DFT results

crystal; symmetry; measured; theory; result
B3 MgS; -; -; a calculation of effective masses (r2SCAN on HSE06's structure, without spin-orbit coupling); holes' distance to the next band at their edge 0.00 eV
BeCdSn2P4; I-4; -; r2SCAN+rVV10; "shear modulus 41 GPa; Young's modulus 104 GPa"
SnMg2Sc; P4/mmm, No. 123; -; r2SCAN+rVV10; "density 4.10 g/cm³; energy above competing phases -8 meV/atom; cohesive energy 3.25 eV/atom; states at Fermi level 0.35 per eV per atom"
GaIrSr2; Amm2, No. 38; -; r2SCAN, from the Fermi surface; mean plasma frequency 2.97 eV
HfAgRbTe3; P2_1/m, No. 11; -; strained cells' stresses (r2SCAN+rVV10); longitudinal modulus, as AMSET was given it 46 GPa
zinc-blende CdTe; F-43m, No. 216; electronic permittivity = 7.1 (zincblende, 300 K); r2SCAN with independent particles and G0W0's gap; "spread of the onset of absorption between polarisations 0.00 eV; electronic permittivity by independent particles 6.85; absorption coefficient at 589 nm 3.97 per μm"
ordered TiSn0.5Si1.5; Pmmn, No. 59; -; r2SCAN; volume 16.1 Å³ per atom
Zn3Ag4; I4/mmm, No. 139; -; r2SCAN; calculated band gap 0.00 eV
In5CaO8; F-43m, No. 216; -; r2SCAN, with independent particles; "film's extinction coefficient k at 193 nm 0.50; film's refractive index n at 193 nm 2.25; thickness for an optical density of 3 at 193 nm 210 nm"
MoLi5O5; C2/m, No. 12; -; r2SCAN; "largest atomic moment 0.52 μB; magnetisation 0.00 T; size of the spin polarisation at Fermi level 0.00 %; lead of parallel spins over the best other order -7 meV per magnetic atom"
Ga8O18B4; Cm, No. 8; Ga8O18B4 (C2/m): band gap = 4.46 eV (powder, sol-gel synthesis); HSE06; calculated least direct gap 4.84 eV
AlInCu2Te4; I-4, No. 82; -; Boltzmann equation in r2SCAN+rVV10; "share of the lattice thermal conductivity that is tunnelling between modes at 300 K by the Boltzmann equation in r2SCAN 0.89 %; ratio of the best direction's lattice thermal conductivity to the worst's at 300 K by the Boltzmann equation in r2SCAN 1.08; lattice thermal conductivity in its worst direction at 300 K by the Boltzmann equation in r2SCAN 7.85 W/(m K); mean width of the phonons, as a share of their frequency, at 300 K by the Boltzmann equation in r2SCAN 1.18 %; mean lattice thermal conductivity at 300 K by the Boltzmann equation in r2SCAN 8.28 W/(m K)"